DFT results

- β-ZrF4(100) with one added ZrF4 unit, added Zr atom (originally bonded to 6 F) carrying 1 CF3COO (the surface has 1 F fewer), surface unit cell of 1.54 nm²: r2SCAN+rVV10 net Bader charge on the Zr atom 2.84 e, total net charge on the ligands (Bader) -0.68 e, outward relaxation of the Zr atom 0.13 Å, minimum bond length of the Zr atom to the surface 2.14 Å, number of bonds anchoring the zirconium atom to the surface that remain 4
- zinc-blende ZnS, zinc-site zirconium: DFT-r2SCAN zirconium Bader net charge at a total defect charge of +2 2.15 e, zirconium Bader net charge at a total defect charge of +1 1.86 e, zirconium Bader net charge at a total defect charge of 0 1.52 e